Computed values

PBE0-D3(BJ) run on the gas-phase reaction Ru(dmae)2 → Ru(dmae) + dmae, dmae: 2-dimethylaminoethoxo (remark: a ground state's spin is unsure) finished: Ru-O bond distance to the departing ligand in the reactant complex = 1.970 Å, Ru-N bond distance to the departing ligand in the reactant complex = 2.128 Å, overall Wiberg-Mayer bond order between the leaving ligand and the rest of the complex = 0.98, QTAIM charge of the leaving ligand in the reactant = -0.52 e, electronic dissociation energy to unrelaxed fragments = 540 kJ/mol